| formula | symmetry | system | method | remark | result |
|---|---|---|---|---|---|
| clean m-HfO2(-111) | - | O atom (in C12H10Co2O6; bonded to C, and to Hf of the surface; O-C 1.25 Å, O-surface Hf 2.14 Å) of reacted dicobalt hexacarbonyl tert-butylacetylene (rearranged), coverage 0.76 per nm² | r2SCAN on r2SCAN+rVV10 geometries | other products may be lower; less sure, as electrons probably drifted into a level that the hole pulls down | Bader charge of O (with the core hole, counting its charge) -0.77 e; adsorbate's gain of Bader electrons with the core hole (which overstates the charge transfer) 0.17 |
| bare β-Ga2O3 (010) surface | - | surface O atom (bonded to H and 2 Ga; 0.1 Å below the adsorbate-free surface's top heavy atom) beside the adsorbed product of the step H2 → H* + H* (H2 dissociates at a bond to H), coverage 0.73 per nm² | r2SCAN on r2SCAN+rVV10 geometries | the surface is metastable, as it has a lower form; the product may have lower forms | Bader charge of O (ground state) -1.33 e; Bader charge of O (with the core hole, counting its charge) -0.82 e |
| amorphous InGaZnO4 surface with OH at an areal density of 6.9 nm⁻² | - | O atom (in C3H7AlO; bonded to C and Al, and to Ga of the surface) of the adsorbed product of the step O-H* + O-AlMe(OiPr)* → (O)2Al(OiPr)* + CH4 (earlier: AlMe2(OiPr) monomer binds at O-H and loses Me as CH4), coverage 0.86 per nm² | r2SCAN on r2SCAN+rVV10 geometries | one small patch, and a learned potential made the glass; the surface is metastable, as it has a lower form; the product may have lower forms | Bader charge of O (ground state) -1.34 e; Bader charge of O (with the core hole, counting its charge) -0.79 e; adsorbate's gain of Bader electrons with the core hole (which overstates the charge transfer) 0.23 |
| cubic magnesium monoxide | Fm-3m | Pd_Mg defect, charge +2 | DFT (r2SCAN) | - | Bader charge of O (mean over 6 atoms 2.0 Å from the defect's centre) -1.37 e; Bader charge of Mg (mean over 9 atoms 3.0 Å from the defect's centre) 1.67 e |
| clean Ru(0001) surface | - | O atom (bonded to C; one of 2 alike) of intact adsorbed dicobalt hexacarbonyl tert-butylacetylene, coverage 0.63 per nm² | r2SCAN on r2SCAN+rVV10 geometries | partly dissociated, with a bond stretched by over 18%; a charge-transfer final state, so the main line may lie higher | Bader charge of O (with the core hole, counting its charge) -0.71 e; adsorbate's gain of Bader electrons with the core hole (which overstates the charge transfer) 0.89 |
| B4 zinc monoxide | - | S_O–Na_Zn, charge +1 | DFT (r2SCAN) | - | Bader charge of O (one atom 1.5 Å from the defect's centre) -1.15 e; Bader charge of O (mean over 2 atoms 2.4 Å from the defect's centre) -1.29 e; Bader charge of Zn (one atom 3.2 Å from the defect's centre) 1.28 e; Bader charge of Zn (mean over 2 atoms 3.3 Å from the defect's centre, the lower in value of 2 sorts there) 1.19 e; Bader charge of Zn (one atom 3.3 Å from the defect's centre, the higher in value of 2 sorts there) 1.26 e; Bader charge of O (one atom 3.4 Å from the defect's centre) -1.26 e |
| hexagonal La2O3(0001) hydroxylated to 10.0 OH groups/nm² | - | surface O atom (bonded to H and 2 La; accepting an H bond from O, donating an H bond to O; 0.4 Å below the adsorbate-free surface's top heavy atom) beside the adsorbed product of the step OH* + H2O2 → OOH* + H2O, coverage 0.83 per nm² | r2SCAN on r2SCAN+rVV10 geometries | one of several forms of this termination; the surface is metastable, as it has a lower form; the product may have lower forms; a little less sure, as it converged slowly | Bader charge of O (with the core hole, counting its charge) -0.86 e |
| monoclinic ZrO2 | P21/c | Mg on Zr's site next to Si on Zr's site, charge -2 | DFT (r2SCAN) | - | Bader charge of O (one atom 1.1 Å from the defect's centre) -1.51 e; Bader charge of O (one atom 1.5 Å from the defect's centre) -1.51 e; Bader charge of O (mean over 2 atoms 2.5 Å from the defect's centre) -1.34 e; Bader charge of O (one atom 2.6 Å from the defect's centre) -1.50 e; Bader charge of O (one atom 2.8 Å from the defect's centre, the lower in value of 2 sorts there) -1.51 e; Bader charge of O (one atom 2.8 Å from the defect's centre, the higher in value of 2 sorts there) -1.40 e |
| an extra O atom in amorphous Ti42Si8N50 | - | in one cell, at the most stable site, with nearby atoms Si 1.67, Ti 2.08, Ti 2.23 Å away | DFT (r2SCAN) | a most stable site has a host atom moved to another place, and a lower one may have been missed; a learned potential made the glass | Bader charge of O -1.52 e; rough partial volume of O 0.8 Å³; largest displacement of a host atom (one of Ti) 2.23 Å |
| α-Al2O3 | R-3c | Ga on Al's site next to Y on Al's site, charge 0 | DFT (r2SCAN) | - | Bader charge of O (mean over 3 atoms 1.6 Å from the defect's centre) -1.56 e; Bader charge of O (mean over 6 atoms 2.9 Å from the defect's centre) -1.59 e; Bader charge of Al (mean over 5 atoms 2.9 Å from the defect's centre) 2.52 e; Bader charge of O (mean over 2 atoms 4.6 Å from the defect's centre) -1.68 e |
| W(110)–monoclinic HfO2(010)–W(110) junction with O added at an areal density of 5.6 nm⁻² | - | O atom (bonded to 3 Hf at 2.02 to 2.12 Å; 2.2 Å from the defect's centre; 3.8 Å into the monoclinic HfO2(010) from the electrode's outer plane) at an O vacancy (1.9 Å into the monoclinic HfO2(010) from the electrode's outer plane) in a stack | DFT (r2SCAN) | one small model of the interface | Bader charge of O (ground state) -1.36 e; gain of electrons on the atom with a core hole (in the bands within about 1 eV of the Fermi level) 0.00 |
| TiN(100) (clean surface) | - | O atom (in C4H10AlO; bonded to C and Al, and to Ti of the surface) of the adsorbed product of the step AlMe2(OiPr) → AlMe(OiPr)* + Me*, coverage 0.86 per nm² | r2SCAN on r2SCAN+rVV10 geometries | the program warned about the relaxation's electronic state; the product may have lower forms; the hole is probably overscreened in this small cell | Bader charge of O (with the core hole, counting its charge) -0.81 e; adsorbate's gain of Bader electrons with the core hole (which overstates the charge transfer) 0.39 |
| ordered Hf0.5Zr0.5O2 | Pc | Mg_Hf–C_O, polar orthorhombic phase, Hf and Zr in alternate (001) planes, charge -2, on the O site with 2 Hf at 2.04 to 2.14 Å and 1 Zr at 2.17 Å | DFT (r2SCAN) | - | Bader charge of O (one atom 1.4 Å from the defect's centre) -1.22 e; Bader charge of O (one atom 2.3 Å from the defect's centre) -1.38 e; Bader charge of O (one atom 2.4 Å from the defect's centre) -1.32 e; Bader charge of Zr (one atom 2.6 Å from the defect's centre) 2.46 e; Bader charge of O (one atom 2.7 Å from the defect's centre) -1.37 e; Bader charge of O (one atom 2.9 Å from the defect's centre) -1.33 e |
| α-quartz SiO2 | P3221 | Al on Si's site next to interstitial Na, charge 0, atom: O with 1 Si at 1.59 Å, 1 Al at 1.76 Å and 1 Na at 2.16 Å, 1.8 Å from the defect | DFT (r2SCAN) | - | Bader charge of O (ground state) -1.63 e; change in the Bader charge of O (from the perfect crystal) 0.00 e |
| fluorinated (111) surface of cubic bixbyite Y2O3 with 3.1 bridging F atoms per nm² | - | O atom (in C5HF6O2; bonded to C, and to Y of the surface; one of 2 alike) of reacted hexafluoroacetylacetone (enol) (split into C5HF6O2 (on Y) and H (on O)), coverage 0.52 per nm² | r2SCAN on r2SCAN+rVV10 geometries | other products may be lower; less sure, as electrons probably drifted into a level that the hole pulls down | Bader charge of O (with the core hole, counting its charge) -0.74 e; adsorbate's gain of Bader electrons with the core hole (which overstates the charge transfer) 0.20 |
| Cu2O(111) (clean surface) | - | O atom (in C5HF6O2; bonded to C, and to Cu of the surface; one of 2 alike) of reacted hexafluoroacetylacetone (enol) (split into C5HF6O2 (on Cu) and H (on O)), coverage 0.81 per nm² | r2SCAN on r2SCAN+rVV10 geometries | another termination may be more stable; the surface is metastable, as it has a lower form; includes a rearrangement of the slab; other products may be lower | Bader charge of O (ground state) -1.19 e |
| alpha-tin(II) oxide | - | V_O–N_O, charge -1, atom: O with 4 Sn at 2.17 to 2.32 Å and 1 N at 2.78 Å, 2.8 Å from the defect | DFT (r2SCAN) | - | Bader charge of O (ground state) -1.32 e; change in the Bader charge of O (from the perfect crystal) 0.00 e |
| bare Ge(100) in the p(2×2) buckled-dimer reconstruction | - | O atom (bonded to C) of intact adsorbed CO, coverage 0.78 per nm² | r2SCAN on r2SCAN+rVV10 geometries | less sure, as electrons probably drifted into a level that the hole pulls down | Bader charge of O (with the core hole, counting its charge) -0.69 e; adsorbate's gain of Bader electrons with the core hole (which overstates the charge transfer) 0.89 |
| tetragonal zirconium(IV) silicate | I4_1/amd | H_i–V_O, charge -3 | DFT (r2SCAN) | - | Bader charge of O (one atom 2.6 Å from the defect's centre, the higher in value of 2 sorts there) -1.43 e; Bader charge of O (one atom 2.7 Å from the defect's centre) -1.50 e; Bader charge of O (mean over 2 atoms 2.9 Å from the defect's centre) -1.50 e; Bader charge of Si (one atom 3.1 Å from the defect's centre) 3.18 e; Bader charge of O (one atom 3.1 Å from the defect's centre) -1.44 e; Bader charge of O (mean over 2 atoms 3.3 Å from the defect's centre) -1.50 e |
| clean Mo(110) surface | - | O atom (bonded to C, and to 2 Mo of the surface; one of 2 alike) of intact adsorbed dicobalt hexacarbonyl tert-butylacetylene, coverage 0.65 per nm² | r2SCAN on r2SCAN+rVV10 geometries | partly dissociated, with a bond stretched by over 18% | Bader charge of O (ground state) -1.16 e; Bader charge of O (with the core hole, counting its charge) -0.77 e; adsorbate's gain of Bader electrons with the core hole (which overstates the charge transfer) 0.81; range of the initial-state O 1s shifts over the like atoms (highest less lowest) 0.13 eV |
| bare anatase TiO2(101) | - | surface O atom (bonded to 3 Ti, and to Zr of the adsorbate; 0.8 Å below the adsorbate-free surface's top heavy atom) beside intact adsorbed ZrCl4, coverage 0.86 per nm² | r2SCAN on r2SCAN+rVV10 geometries | - | Bader charge of O (ground state) -1.22 e; Bader charge of O (with the core hole, counting its charge) -0.79 e |
| GaN(10-10), with one F on each top Ga and one H on each top N | - | O atom (in Cl2MoO2; bonded to Mo, and to Ga of the surface) of reacted MoO2Cl2 (turned into Cl2FMoO2 (with F from the slab, on F and Ga)), coverage 1.01 per nm² | r2SCAN on r2SCAN+rVV10 geometries | other products may be lower | Bader charge of O (ground state) -1.09 e; Bader charge of O (with the core hole, counting its charge) -0.71 e; adsorbate's gain of Bader electrons with the core hole (which overstates the charge transfer) 0.29 |
| rutile germanium(IV) oxide | - | H_i–Ga_Ge, charge 0, atom: O with 2 Ge at 1.86 Å and 1 Ga at 1.94 Å, 1.9 Å from the defect | DFT (r2SCAN) | - | Bader charge of O (ground state) -1.30 e; change in the Bader charge of O (from the perfect crystal) -0.01 e |
| clean Pd(111) surface | - | O atom (bonded to C, and to Pd of the surface) of intact adsorbed HCOOH, coverage 0.95 per nm² | r2SCAN on r2SCAN+rVV10 geometries | - | Bader charge of O (ground state) -1.16 e; Bader charge of O (with the core hole, counting its charge) -0.72 e; adsorbate's gain of Bader electrons with the core hole (which overstates the charge transfer) 0.57 |
| ceria (ceric oxide) | - | V_O defect, charge +2, atom: O with 4 Ce at 2.30 to 2.50 Å, 2.5 Å from the defect | DFT (r2SCAN) | - | Bader charge of O (ground state) -1.22 e; change in the Bader charge of O (from the perfect crystal) -0.03 e |
| Ta4N5 | I4/m | O migration by the interstitial mechanism, at the highest saddle for diffusion in three dimensions, O next to 3 Ta and 4 N, host N displaced off the lattice sites | DFT (r2SCAN) | - | Bader charge of O -1.17 e; Bader volume of O 8.5 Å³ |
| amorphous Ta2O5 surface with OH at an areal density of 4.7 nm⁻² | - | surface O atom (bonded to H and Ta, and to Ta of the adsorbate; level with the adsorbate-free surface's top heavy atom) beside the adsorbed product of the step O-H* + Ta(NMe2)5 → O-Ta(NMe2)4* + HNMe2, coverage 0.79 per nm² | r2SCAN on r2SCAN+rVV10 geometries | one small patch, and a learned potential made the glass; the surface is metastable, as it has a lower form; the product may have lower forms | Bader charge of O (ground state) -1.26 e; Bader charge of O (with the core hole, counting its charge) -0.89 e |
| cubic columbium carbide | Fm-3m | bound O–vacancy pair, with the vacancy on the C site,, O next to 6 Nb | DFT (r2SCAN) | - | Bader charge of O -1.41 e; Bader volume of O 11.2 Å³ |